| crystal | symmetry | system | method | remark | result |
|---|---|---|---|---|---|
| Sc4PtNi2Al | R-3m, no. 166 | -1.5% biaxial strain in the (0001) plane, other dimensions held | r2SCAN+SOC | - | theoretical E_gap 0.00 eV |
| ScCu5 | F-43m | - | PET-MAD-S 1.6 (machine-learned potential) | - | polycrystalline longitudinal elastic wave velocity vl 4.928 km/s; polycrystalline shear wave velocity 2.656 km/s; Debye temperature from elastic constants 374.3 K |
| Mg6S4SeTe | Cm, no. 8 | - | r2SCAN+rVV10 | doubtful: it includes the strain energy of another functional's geometry | ΔEf -1.51 eV/atom |
| CoSn4 | P4/nbm, no. 125 | +1% biaxial strain in the (001) plane | MS-PBEl | doubtful | DOS within ~0.2 eV of EF 0.382 states/eV per atom |